DFT results

1. CH4 in I-43m, at 0.5 GPa: r2SCANh calculated band gap 9.39 eV
2. IrRuRh4Ni2Al8 in Imm2: vdW-DF-cx DOS within ~0.4 eV of E_F 0.377 states/eV per atom
3. K2ScTlI6 in R3: PBEsol formation enthalpy -1.39 eV/atom
4. Sb2O2Se in Immm: r2SCAN distance from Se to its farthest first-shell neighbor 2.872 angstrom
5. MnGeBr4 in C2/m, on the lattice of MnGeCl4: r2SCANh largest atomic spin magnetic moment 4.588 Bohr magnetons
6. Hf3V2In3 in Immm: PBEsol DOS within ~0.2 eV of E_F 1.040 states/eV per atom, Hill-averaged shear modulus G_H 37.71 GPa, Young's modulus (Voigt–Reuss–Hill average) 102.6 GPa, Poisson's ratio from the Hill-averaged bulk and shear moduli 0.360, longitudinal sound velocity v_l (polycrystalline) 4.006 km s⁻¹, aggregate shear-wave velocity V_S 1.872 km s⁻¹
7. In6PSb5 in Pmm2: vdW-DF calculated band gap 0.00 eV
8. MgNb3Ir2NiIn2 in Amm2, on the lattice of MgZr3Ir2NiIn2: HSE12s DOS within ~0.2 eV of E_F 0.411 states/eV per atom
9. Fr3RbBrCl3 in Amm2: mBEEF optical transition energy (median) 11.33 eV
10. alpha-BiFeO3, +1.8% shear strain between [1-100] and [11-20]: r2SCAN0 calculated band gap 4.78 eV
11. MnAu2Ag6 in P-1, -2% uniaxial strain along [100]: HSE06 calculated band gap 0.00 eV
12. Ca4AsS2Cl in I4/mmm: WC Debye temperature (elastic) 395.4 K
13. Ir3Al in I4/mcm, +2% biaxial strain in the (001) plane: PBEsol volume 14.2 Å³/atom
14. CsKUBr6 in F-43m, +1.5% biaxial strain in the (111) plane, other dimensions held: HSE03 net magnetization 0.22 Bohr magnetons per atom
15. Co6Cu3AlIn2 in C2/m: HSE06 (remark: doubtful: it includes the strain energy of another functional's geometry) formation enthalpy -0.03 eV/atom
16. Hf4GaGeB2 in P-6m2: HSE06 calculated band gap 0.00 eV